DFT results

At the r²SCAN+rVV10 level, the neutral In self-interstitial in InCoSb [#216] (24-atom cell, from the pure elements) shows a ΔE_f of 2.84 eV.
According to SG4, a neutral interstitial H atom in P [#38] (24-atom cell, from the pure elements) (remark: doubtful: it includes the strain energy of another functional's geometry) has a ΔE_f of 0.46 eV.
At the GGA-PBEsol level, neutral Zn on the Al site (13-fold site) in FeZn2Al6 [#189] (27-atom cell, from the pure elements) shows a ΔE_f of 0.26 eV.
According to MACE-MPA-0 (machine-learned potential), neutral Sr on the Cs site (14-fold site) in Cs2Sr2AsSb [#99] (24-atom cell, from the pure elements) has a ΔE_f of 0.68 eV.